Calculated properties

With DFT-PBEsol, we obtain for Pt4NiAl2Co3 in Amm2 (remark: doubtful: the cell and its end members may not have kept one structure) an E_mix (ref. Pt4NiAl5 and Pt4NiCo5, both Cmmm) of -49.47 meV/atom.